{"formula": "rhombohedral BaTiO3", "case": "point defect Ir_Ti", "xc": "DFT-HSE06", "nearest-neighbour Ir–O distance, charge state +1 [angstrom]": 1.87, "Ir off-site displacement, q = +1 [angstrom]": 0.18, "nearest-neighbour Ir–O distance, charge state 0 [angstrom]": 1.97, "Ir off-site displacement, q = 0 [angstrom]": 0.18, "nearest-neighbour Ir–O distance, charge state -1 [angstrom]": 2.07, "Ir off-site displacement, q = -1 [angstrom]": 0.17}